Computed values

Calculations on the tetragonal La₂Rh₂Pd (100) surface (#127) (11.0 Å film) with r²SCAN yield a mean distance to the nearest neighbour of 2.724 Å, a distance between the film's outermost nuclei of 10.58 Å and a shortest distance between two atoms of 2.600 Å. Calculations on a neutral Ni vacancy (next to 12 Ni) in Ni7Sn (Fm-3m) (32-atom cell) with r²SCAN yield a mean outward shift of the defect site's first shell of neighbours of 0.005 Å and a largest shift of a host atom of 0.005 Å. With r2SCAN+SOC, we obtain for Sb substituting for P (site 2 of 4) in In2GaP2As (Cm) (1 in 12) (remark: doubtful: it includes the strain energy of another functional's geometry) a substitution energy of 0.78 eV. With PBEsol, we obtain for ZrTiAs2Te2 (Imm2) a calculated band gap of 0.00 eV. Calculations on C substituting for N in Al3NP2 (Imm2) (1 in 9) with HSE06 (remark: doubtful: it includes the strain energy of another functional's geometry) yield a substitution energy of 3.24 eV. With WC, we obtain for a (010) film of SrWO4 (about 12 Å thick (on the ordered crystal's own axes)) a calculated smallest direct gap of 3.806 eV. Calculations on the rhombohedral VHf₂TaC₄ (11-20) surface (#166) (6.3 Å film) with HSE06 yield a calculated band gap of 0.00 eV. With LDA, we obtain for Zr2B (R3m) a calculated band gap of 0.00 eV. Calculations on a neutral vacant Si site (site 2 of 6) in monoclinic ordered Sn₀.₄Si₀.₆ (#8) (30-atom cell, Si-rich) with PBEsol (remark: doubtful: a label or description may not fit the structure that was computed) yield a defect formation energy of 1.20 eV. With r²SCAN, we obtain for trigonal TiMn₂O₆ (#162) (remark: not the ground state) a mean electron mass of 0.89 electron masses. With HISS+SOC, we obtain for a (11-20) film of Mg2YAs2 (about 11 Å thick (on the ordered crystal's own axes), with Cd for the outermost Mg) a work function of 4.04 eV. Calculations on Zn substituting for Li in RbLiCrO4 (P63) (1 in 6) with vdW-DF2 yield a net spin moment of the cell of 1 μB and a largest spin moment on one atom of 0.250 μB. With r²SCAN, we obtain for neutral Mo on the Pd site (5-fold site) in orthorhombic MoPd₂Ge₃ (#26) (24-atom cell, from the pure elements) a defect formation energy of 2.17 eV. With PBEsol, we obtain for a neutral vacant Rh site (14-fold site) in tetragonal Rh₃CuAl₂ (#123) (24-atom cell) a density of states within about 0.4 eV of the Fermi level of 0.529 states/eV per atom. Calculations on the (110) surface of TiRh5Ga4 (P4/mmm) (8.3 Å film) with HSE06 yield a density of states within about 0.2 eV of the Fermi level of 0.304 states/eV per atom. Calculations on Al substituting for Ga (9-fold site) in CaNiGa6 (P4/mmm) (1 in 24) with PET-MAD-S 1.6 (machine-learned potential) yield a substitution energy of -0.13 eV.